Calculated properties

peroxide state of self-trapped holes (charge +2) in amorphous In-Zn oxide with cation ratio In:Zn = 1:3 / HSE06 (relaxed in HSE06) (remark: a learned potential made the glass; not checked against measurements, and a related check on crystals missed) / standard deviation over sites at the top of the valence band of the effective correlation energy U 0.21 eV
self-trapped holes (a peroxide at charge +2) in amorphous In-Ga-Zn oxide (In:Ga:Zn = 3:1:2) / HSE06 (relaxed in HSE06) (remark: a learned potential made the glass; not checked against measurements, and a related check on crystals missed) / standard deviation over sites at the top of the valence band of the effective correlation energy U 0.41 eV